Simulation summary

compound & space group & theory & orientationally averaged effective hole mass (harmonic average) [m0] \\
\hline
C16H6S6 & C2/c & r2SCAN+D3(BJ) & 1.291 \\